DFT results

[DFT (r2SCAN)] TaVGa (space group Imma, #74), +1% biaxial strain in the (100) plane: lattice parameter along the a axis = 4.902 Å, unit-cell edge length b = 5.100 Å, lattice parameter c = 7.327 Å, mass per unit volume = 10.94 g/cm³, average nearest-neighbor distance = 2.636 Å, distance from vanadium to the closest atom in its first coordination shell = 2.451 Å
[DFT (r2SCAN)] CuHg₂GaSe₄ (space group I4̄, #82): lattice parameter along the a axis = 5.928 Å, lattice parameter c = 11.55 Å, mass per unit volume = 6.956 g/cm³, average nearest-neighbor distance = 2.478 Å